{"compound": "cubic gallium antimonide", "method": "DFT (PBE)", "calculated Vickers hardness (empirical relation) [GPa]": 4.252, "longitudinal sound velocity vl (polycrystalline) [km/s]": 3.940, "S-wave velocity of the polycrystalline material [km/s]": 2.306, "Debye temperature ΘD from the average sound velocity [K]": 244.9, "lab value": "Vickers hardness = 4.2 GPa (sphalerite), longitudinal speed of sound = 4.3 km/s, transverse speed of sound = 2.52 km/s, Debye temperature = 266 K (zincblende, 300 K)"}
{"compound": "zinc-blende InSb", "space_group": "F-43m", "method": "RPBE+D3", "remark": "doubtful", "calculated Vickers hardness (empirical relation) [GPa]": 2.906, "longitudinal sound velocity vl (polycrystalline) [km/s]": 3.435, "S-wave velocity of the polycrystalline material [km/s]": 1.868, "Debye temperature ΘD from the average sound velocity [K]": 188.6, "lab value": "Vickers hardness = 220 kgf/mm² (sphalerite, square pyramid, H50), longitudinal speed of sound = 3.8 km/s, transverse speed of sound = 1.91 km/s (293 K), Debye temperature = 207 K"}
{"compound": "cubic gallium(III) arsenide", "method": "PET-OMAD-S (machine-learned potential)", "calculated Vickers hardness (empirical relation) [GPa]": 5.676, "longitudinal sound velocity vl (polycrystalline) [km/s]": 4.639, "S-wave velocity of the polycrystalline material [km/s]": 2.667, "Debye temperature ΘD from the average sound velocity [K]": 311.3, "lab value": "Knoop hardness = 731 kgf/mm² (298 K), longitudinal speed of sound = 5.2 km/s (293 K), transverse speed of sound = 3.35 km/s (single crystal, 300 K, piezoelectrically active shear mode), Debye temperature = 340 K (zincblende)"}
{"compound": "alpha-tin", "space_group": "Fd-3m", "method": "WC", "calculated Vickers hardness (empirical relation) [GPa]": 3.307, "longitudinal sound velocity vl (polycrystalline) [km/s]": 3.556, "S-wave velocity of the polycrystalline material [km/s]": 1.964, "Debye temperature ΘD from the average sound velocity [K]": 199.7, "lab value": "Debye temperature = 210 K (gray); Sn (I41/amd): Vickers hardness = 5 kgf/mm² (typical value), longitudinal speed of sound = 3320 m/s (298 K, rolled), transverse speed of sound = 1.7 km/s"}
{"compound": "diamond-cubic germanium", "space_group": "Fd-3m", "method": "GFN1-xTB (tight binding)", "calculated Vickers hardness (empirical relation) [GPa]": 4.966, "longitudinal sound velocity vl (polycrystalline) [km/s]": 4.786, "S-wave velocity of the polycrystalline material [km/s]": 2.578, "Debye temperature ΘD from the average sound velocity [K]": 295.5, "lab value": "Vickers hardness = 780 kgf/mm², or 7.65 GPa (diamond), longitudinal speed of sound = 5.41 km/s, transverse speed of sound = 3.207 km/s (cubic, 0 K), Debye temperature = 370 K (diamond structure, approximate value)"}